Calculated properties

Ca4PBr5 (C2/m), (010) surface, 4.2 Å film by r²SCAN => surface energy 0.43 J/m2
Nb$_2$CrFe$_3$ (P6$_3$/mmc), (10-10) surface plane, 4.2 Å thick by r²SCAN (remark: doubtful) => surface energy 2.69 J/m2
Hf3Ti2In3 (P63/mcm), neutral In vacancy, 32-atom cell, from the pure elements by rev-vdW-DF2 (remark: doubtful: it includes the strain energy of another functional's geometry) => formation energy 2.87 eV
ThPbI$_6$ (P-31c), selenium at the iodine position, 1/24 substitution by PBEsol => net spin moment of the cell 1 μB, largest spin moment on one atom 0.423 μB
BaZnP (C2/m), (100) surface, 11.4 Å film by HSE06 (remark: doubtful: this k-mesh is coarse for a metal) => ionization potential 3.29 eV
RhPt$_5$In$_2$ (Pbam), neutral platinum vacancy defect (site 3 of 3), 32-atom supercell, referenced to the pure elements by MS-PBEl (remark: doubtful: it includes the strain energy of another functional's geometry) => formation energy 1.47 eV
ordered Hf$_{0.5}$Zr$_{0.5}$O$_2$ (Pc), (010) surface plane, 5.0 Å thick by PBE0@PBE => theoretical smallest direct gap 6.051 eV
Pd$_9$Cu$_2$Zn (P4/mmm), cadmium at the zinc position, 1/4 substitution by r²SCAN => substitution energy 0.27 eV
MgCu$_2$SiTe$_4$ (Pmn2$_1$) by PBEsol => electron effective mass 0.35 m_e
LaTa$_6$Sn$_6$ (P6/mmm), neutral tantalum vacancy defect, supercell size: 26 atoms by HISS => density of states within about 0.4 eV of the Fermi level 0.327 states/eV per atom
Zr$_4$BTe$_4$ (C2/m), (010) surface plane, 5.6 Å thick by PET-OMAD-S (machine-learned potential) => surface energy 1.12 J/m2
Sc$_4$Ir$_3$ (R-3m), (0001) surface plane, 14.6 Å thick by mBEEF (remark: doubtful: it includes the strain energy of another functional's geometry) => surface energy 1.08 J/m2
InGa$_6$P$_7$ (Imm2), neutral gallium vacancy defect (site 3 of 3), 28-atom supercell, referenced to the pure elements by HSE06 (remark: doubtful: it includes the strain energy of another functional's geometry) => formation energy 5.27 eV
LaOH (R-3m), neutral hydrogen vacancy defect, 24-atom supercell, referenced to the pure elements by MACE-MPA-0 (machine-learned potential) => formation energy 1.24 eV
CaLaAuCu (F-43m), neutral lanthanum-on-gold antisite defect, supercell size: 32 atoms by r2SCAN+SOC => density of states within about 0.4 eV of the Fermi level 0.703 states/eV per atom
Rb$_2$CdCl$_2$Br$_2$ (I4/mmm) by HSE06 => theoretical band gap 4.05 eV
Ti$_2$GaC (R-3m), neutral carbon self-interstitial, 64-atom supercell, referenced to the pure elements by MACE-MPA-0 (machine-learned potential) => formation energy 0.63 eV
YZrCo$_2$ (P4/mmm), (110) surface plane, 6.8 Å thick by PBEsol => density of states within about 0.2 eV of the Fermi level 0.936 states/eV per atom, spin polarisation near the Fermi level -5.95 %
V$_3$GaC (Cmcm) by r²SCAN => lattice constant a 2.975 Å, lattice constant b 10.17 Å, lattice constant c 7.943 Å, density 6.481 g/cm³, mean distance to the nearest neighbour 2.123 Å, mean distance from C to its 6 nearest neighbours 2.014 Å
gamma-lead tetragermanate, neutral oxygen vacancy defect (site 2 of 5), 28-atom supercell, referenced to the pure elements by HSE06 (remark: doubtful: it includes the strain energy of another functional's geometry) => formation energy 3.92 eV
Ag$_3$PSe$_4$ (Pmn2$_1$) by PBEsol => theoretical widest gap near the Fermi level 0.346 eV, theoretical gap between filled and empty levels 0.346 eV
B11 TiAu (P4/nmm), (100) surface plane, 8.3 Å thick by MS-B86bl (remark: doubtful: it includes the strain energy of another functional's geometry) => surface energy 1.98 J/m2
Co$_2$AlGe (Fm-3m), gallium at the aluminum position, 1/8 substitution by PBEsol => density of states within about 0.4 eV of the Fermi level 0.507 states/eV per atom, spin polarisation near the Fermi level 14.62 %, net spin moment of the cell 9.493 μB, largest spin moment on one atom 0.633 μB
Ca$_2$Ni$_2$Zn (Immm) by r2SCAN+rVV10 => theoretical band gap 0.00 eV
Ba$_5$Sr$_2$ (R-3m), (11-20) surface plane, 3.4 Å thick by BEEF-vdW (remark: doubtful: it includes the strain energy of another functional's geometry) => surface energy 0.38 J/m2
BaAuAl$_2$Ge (I4mm) by r²SCAN => formation energy -0.61 eV/atom
Sr2CrN3 (P-1), (001) surface, 6.0 Å film by PBEsol => ionization potential 3.37 eV
FrLiMgTe2 (I-4m2), (100) surface, 11.5 Å film by HSE06 => mean distance to the nearest neighbour 2.956 Å, distance between the film's outermost nuclei 9.747 Å, shortest distance between two atoms 2.610 Å
Y$_3$Ir$_7$Ni$_2$ (C2/m), neutral yttrium vacancy defect (20-fold site), supercell size: 36 atoms by r²SCAN => mean outward shift of the defect site's first shell of neighbours -0.028 Å, largest shift of a host atom 0.166 Å
Ca2AlBiO6 (P21/c), (010) surface, 11.1 Å film by r²SCAN => electron affinity 5.21 eV
BaSi2 (P4332), Mn substituting for Si, 1 in 16 by PBEsol (remark: doubtful: the moment doesn't fit the electron count, so bands are partly filled on this k-mesh) => theoretical gap between filled and empty levels 0.000 eV
Ag$_4$Al$_3$ (R3), neutral silver-on-aluminum antisite defect, supercell size: 28 atoms by PBEsol => density of states within about 0.4 eV of the Fermi level 0.278 states/eV per atom